WC gives TiHfGe2Se8 [I-4] (remark: doubtful: it includes the strain energy of another functional's geometry) a ΔE_mix vs. I41/a HfGeSe4 and I41/a TiGeSe4 of 3.223 meV/atom.